BeCd2HgS4 (space group Pm, monoclinic) by PET-OMAD-S (machine-learned potential) → volume 21.7 Å3/atom